DFT results

Q: What does ωB97M-V//ωB97X-D3(BJ) give for gaseous Sn(O)Me2 (name: dimethyloxotin)?
A: The Sn 5p component of the MO hosting the attached electron after geometry relaxation of the anion is 44 %, the Sn 5s component of the MO hosting the attached electron after geometry relaxation of the anion is 20 %, the C 2p component of the MO hosting the attached electron after geometry relaxation of the anion is 11 %, the O 2p component of the MO hosting the attached electron after geometry relaxation of the anion is 10 %, the H 1s component of the MO hosting the attached electron after geometry relaxation of the anion is 4 % and the residual weight of the relaxed anion's extra-electron orbital after projecting out the occupied free-atom shells is 7 %.

Q: What does DFT (r2SCAN) give for the 20 O atoms (those within 4 Å of the defect) at an O vacancy holding two H (charge 0; as two H on metals; the missing O was bonded to 3 In and 1 Zn; nearest metals In at 2.0 Å, In at 2.5 Å, Zn at 2.5 Å, In at 2.7 Å and In at 2.8 Å) in amorphous In-Ga-Zn oxide (In:Ga:Zn = 5:1:3) (remark: not checked against measurements; a learned potential made the glass; includes a lasting rearrangement of the glass)?
A: The average defect-induced change in the initial-state O 1s binding energy of the same atoms is 0.19 eV.

Q: What does r2SCAN+rVV10//rev-vdW-DF2 give for the reaction Mo(CO)2* → Mo(CO)* + CO* on Si-terminated tetragonal MoSi2(112) (remark: this method puts whole depositions too far uphill)?
A: The reaction energy for separately adsorbed reactants and products is 1.31 eV.

Q: What does PBEsol ΔSCF on r2SCAN+rVV10 geometries give for a surface O atom (bonded to H and Si, and to Al of the adsorbate; donating an H bond to O; 0.1 Å below the adsorbate-free surface's top heavy atom) beside the adsorbed product of the step O-SiMe3* + AlMe3 → O-AlMe2* + SiMe4 (earlier: SiMe3(NMe2) binds at O-H and loses NMe2 as HNMe2) on α-cristobalite SiO<sub>2</sub>(101) surface with 4.9 single silanol groups per nm² (at a coverage of 0.61/nm²) (remark: its lab check passed, but had no case like this; the product may have lower forms)?
A: The O 1s XPS binding energy referred to the vacuum level of the surface before adsorption and calibrated to a single measured peak is 539.65 eV and the ΔBE(O 1s) vs. the substrate peak is 1.71 eV.